First-principles data

Fe$_3$CrV$_4$O$_{16}$(101) surface (P2/m), on: cation by r2SCAN+U → adsorption energy of CO on a metal or metalloid ion -0.84 eV, adsorption energy of H2O on a metal or metalloid ion -1.47 eV, adsorption energy of CO on a metal or metalloid ion less that of H2O 0.63 eV
iron(II) orthogermanate (Fe$_2$GeO$_4$) (Fd$\bar{3}$m), (001) surface plane, on: cation, u: Fe 5 by r2SCAN+U with 5 eV on Fe → adsorption energy of CO on a metal or metalloid ion -0.38 eV, adsorption energy of H2O on a metal or metalloid ion -0.70 eV, adsorption energy of CO on a metal or metalloid ion less that of H2O 0.32 eV
Y$_2$MoO$_6$(42$\bar{1}$) surface (C2/c) by DFT (r2SCAN) → adsorption energy of CO on a metal or metalloid ion -0.50 eV
Bi2Fe4O9 (Pbam), (001) surface, on: cation by r2SCAN+U → adsorption energy of CO on a metal or metalloid ion -0.40 eV